First-principles data

| crystal | case | method | remark | initial-state contribution to the Ga 1s binding energy shift from the average over Ga atoms in the defect-free film [eV] | defect-induced initial-state shift in the Ga 1s binding energy of the same atom [eV] |
|---|---|---|---|---|---|
| InGaZnO4 (amorphous, quench rate = 270 K/ps) | Ga atom (neighbours O at 1.88, 1.88, 1.98 and 1.99 Å; H at 1.80 Å; nearest metal In at 2.99 Å; 1.8 Å from the defect) at an O vacancy holding one H (charge +1; as H on metal; the missing O was bonded to 1 In, 1 Ga and 1 Zn; nearest metals Ga at 2.0 Å, In at 2.1 Å, Zn at 2.7 Å, In at 3.1 Å and Ga at 3.4 Å) | r2SCAN | not checked against measurements; a learned potential made the glass; without the cell's charged background, about 0.2 eV higher per unit of positive charge; with the core hole its sign may differ | 0.25 | 0.42 |